Computed values

* rock salt MgO, vacancy-fluorine pair (Va$_{Mg}$–F$_{O}$), charge +1, spin 1, about Cs symmetry, nucleus: O with 6 Mg at 2.05 to 2.14 Å, 5.91 Å from the atom with the most spin: hybrid DFT (HSE06) (remark: HSE06, which gave the structure, may spread the hole too far) ¹⁷O isotropic hyperfine coupling constant -0.86 MHz, A$_{dip}$(¹⁷O) (A∥ = A$_{iso}$ + 2A_dip) -2.58 MHz, quadrupolar coupling constant χ of oxygen-17 -0.68 MHz, asymmetry parameter η 0.47, site spin magnetisation (Voronoi-cell integration) 0.028 electrons, site-projected net spin of p character (PAW sphere) 0.025 electrons
* zinc blende GaAs (#216), hydrogen-vacancy pair (H$_{i}$–Va$_{As}$), net spin moment: 1 μB for charge -1, 0 μB for charge -2: DFT (r2SCAN) (remark: one charge is never the lowest (negative U); the same atoms are lower as another defect; from an extrapolated curve; such values missed their lab check) ΔE$_{rel}$ at q = -1, initial geometry q = -2 0.37 eV
* bare Co(0001) surface, reaction F* + BF2* → BF3 (ligand's removal by a reducing agent's fragment; following BF3 → BF2* + F*; the grafted B is bonded to two Co of the surface), periodic surface cell, 0.84 nm²: RPBE//r2SCAN+rVV10 (remark: not checked against measurements) energy change of reaction, final state = separated products -1.20 eV, reaction energy to the adsorbed products, before desorption -0.51 eV, desorption energy of the gaseous product -0.69 eV
* TiSi (titanium silicide) (#62), V_Si–S complex, S with 7 Ti and 2 Si neighbors: PBEsol on rescaled r2SCAN geometries (remark: not checked against measurements) vacancy trapping energy of interstitial sulfur neglecting zero-point energy (positive when trapping is favorable) 5.36 eV, E$_b$(S–vacancy) for interstitial S (positive = bound, incl. r²SCAN ZPE) 5.38 eV
* (CH$_3$)$_3$CNH$_2$ on Cp-precovered Ru(0001) (1.9 Cp/nm²), cell cross-section 1.59 nm^2: r2SCAN+rVV10//rev-vdW-DF2 (remark: the same calculation in rev-vdW-DF2 missed its lab check on clean surfaces; the clean surface's cell may differ in width) E$_{ads}$ − E$_{ads}$(clean surface), positive if weaker 0.43 eV
* hydroxylated α-Al$_2$O$_3$(0001) with a bridging OH density of 15.3 nm⁻², band of the skeletal bend at C bonded to three C and Ru (the lower in wavenumber of 2 such; one mode per cell) at the reacting site after the step O-H* + Ru(EtCp)2 → O-Ru(EtCp)* + EtCpH, supercell cross-section 1.4 nm²: r2SCAN+rVV10 (remark: not checked against measurements; the product may have lower forms) per-cell infrared absorption intensity for light polarized normal to the surface 7.9 km/mol
* Br adatom on free-standing monolayer 2H-MoSe$_2$: r2SCAN+rVV10 (remark: such values missed their lab check) (1+/0) donor level above the valence band -0.08 eV, (1+/0) donor level below the conduction band 1.65 eV, absolute (+1/0) transition level (vacuum level = 0) -5.66 eV, (0/1-) acceptor level above the valence band 0.83 eV, (0/1-) acceptor level below the conduction band 0.74 eV, absolute (0/-1) transition level (vacuum level = 0) -4.75 eV
* amorphous oxide with a metal composition of In:Ga:Zn = 1:2:1, O atom (bonded to 2 Ga and 1 Zn; 3.14 Å from the defect) at interstitial H (charge -1; as a hydroxyl; nearest metals Ga at 2.5 Å, In at 2.7 Å, In at 3.0 Å, Ga at 3.1 Å and Zn at 3.1 Å): LAK on r2SCAN geometries (remark: such values missed their lab check; a learned potential made the glass; it may ionize in a larger cell; metals trap two of the electrons, and in HSE06 such forms are almost never as stable as charge +1) nuclear quadrupole coupling constant C_Q of ¹⁷O 4.80 MHz